Calculated properties

According to HSE06 on r2SCAN geometries, a Ga atom (bonded to 5 O; 3.70 Å from the defect) at an O vacancy with one H 3.1 Å away (charge -1; as H on metal; the missing O was bonded to 3 Ga; the metals nearest to the vacant site are Ga at 1.6 Å, Ga at 2.3 Å, Ga at 2.6 Å, Ga at 3.0 Å and Zn at 3.2 Å) in amorphous mixed oxide of indium, gallium and zinc in the atomic proportions 1:4:1 (remark: such values missed their lab check; a learned potential made the glass; it may ionize in a larger cell; metals trap two of the electrons, and in HSE06 such forms are almost never as stable as charge +1; includes a lasting rearrangement of the glass) has a ⁷¹Ga C_Q of 14.5 MHz.